Calculated properties

NbSe2 (niobium diselenide), isolated sheet, isotropic in-plane strain of -1.2% | GFN1-xTB (tight binding) | density of states within about 0.2 eV of the Fermi level 1.635 states/eV per atom | energy relative to the unstrained cell 1.483 meV/atom | mean in-plane stress, positive in tension -0.516 N/m